Simulation summary

We ran ωB97X-D3(BJ) on NbBr5 + HN(CH3)2 → Nb(N(CH3)2)Br4 + HBr (protonolysis, gas phase) and found that its Nb-N distance (new bond in the first product) is 1.88 Å, its Nb-N Mayer bond order (new bond in the first product) is 1.31, its Hirshfeld charge on the Nb in the first product is 0.67 e, its H-Br distance (new bond in the second product) is 1.42 Å and its H-Br Mayer bond order (new bond in the second product) is 0.99.
We ran ωB97X-D3(BJ) on the transition state of the gas-phase protolysis Nb(N(CH3)2)5 + CH3CH(CH3)OH → Nb(CH3CH(CH3)O)(N(CH3)2)4 + HN(CH3)2 (singlet path) and found that its Nb-N distance (breaking bond) is 2.24 Å, its Nb-N Mayer bond order (breaking bond) is 0.55, its H-O distance (breaking bond) is 1.09 Å, its H-O Mayer bond order (breaking bond) is 0.63, its Nb-O distance (forming bond) is 2.29 Å and its Nb-O Mayer bond order (forming bond) is 0.42.